{"compound": "yttrium scandate", "space_group": "P2/m", "system": "+1% (001) biaxial strain, out-of-plane dimension fixed", "method": "GGA-PBE", "electron effective mass [m_0]": 1.38}